Ce4As3 (I-43d): theory against experiment

Density: calculated: r2SCAN 6.89 g/cm³; r2SCAN+rVV10 7 g/cm³ | measured: 7.028 g/cm³ (anti-Th3P4 type, X-ray diffraction)